First-principles data

With DFT (r2SCAN), we obtain for tetragonal PrMo<sub>2</sub>Si<sub>2</sub>C (P4/mmm) an absorption of a small sphere in water (400 to 700 nm) of 13 μm²/μm³ and an absorption of a small sphere in water (700 to 1350 nm) of 5.1 μm²/μm³.
Calculations on monoclinic Zn<sub>2</sub>InVO<sub>6</sub> (C2/c) with DFT (r2SCAN) yield a mean electron mass of 1.60 m_e.
With r2SCAN+U shifted to the HSE06 gap, we obtain for MnSO4 (Pmn21) an onset of direct absorption at 1 per μm of 6.55 eV, a calculated onset above band gap of 0.44 eV, an onset of direct absorption at 10 per μm of 6.87 eV, a direct absorption at 589 nm of 0.00 per μm and an efficiency of an ideal solar cell 0.5 μm thick by direct absorption of 0.0 %.
Calculations on triclinic C<sub>34</sub>H<sub>44</sub> (P-1) with r2SCAN+rVV10 yield an electrons per atom (filled shells, C 2p) of 3.2, a band centre from the valence band top (filled shells, C 2p) of -5.72 eV, an electrons per atom (filled shells, H 1s) of 0.7 and a band centre from the valence band top (filled shells, H 1s) of -5.68 eV.
Calculations on C2H8CdCl2N4S2 (Pmn21) with r2SCAN+rVV10 yield a gap slope with pressure of -40.7 meV/GPa, a calculated gap slope with log volume of 0.69 eV, a calculated least direct gap slope with log volume of 0.12 eV and a hydrostatic bulk modulus of 16.9 GPa.
With r2SCAN+rVV10, we obtain for monoclinic C<sub>8</sub>H<sub>8</sub>CuN<sub>4</sub>NaO<sub>2</sub>Se<sub>4</sub> (P2<sub>1</sub>/c) a hole mass (along b) of 1.5 m_e, a hole mass (at 5° from a) of 1.6 m_e and a hole mass (at 5° from the normal to the ab plane) of 2.2 m_e.
With DFT (r2SCAN), we obtain for cubic RhPtGe (F-43m) a volume of 16 Å³/atom.
Calculations on triclinic W<sub>2</sub>OF<sub>8</sub> (P1) with r2SCAN+U+rVV10 yield a volume of 13 Å³/atom.